Task: estimate the r2SCAN+rVV10 result for the reaction WCl5 → WCl4* + Cl* at a full inhibitor layer of aniline (bound by aniline → C6H6N* + ½ H2; 2.0 per nm²), less one molecule per cell, on clean W(110) surface (1.48 nm² cell).
Answer: reacting W-Cl distance at the transition state (shorter of two) 2.49 Å, reacting W-Cl distance at the transition state (longer of two) 2.93 Å and reacting W-W distance at the transition state 2.66 Å

Q: What does RPBE on rescaled r2SCAN geometries give for interstitial fluorine diffusion in titanium disilicide (TiSi2) [Fddd, No. 70] (with a the shortest axis and c the longest) (remark: not checked against measurements; by separate channels that join only at a higher energy)?
A: The migration barrier for diffusion within the (010) plane (without zero-point energy) is 0.27 eV and the migration barrier for diffusion within the (010) plane (with zero-point energy from r2SCAN) is 0.27 eV.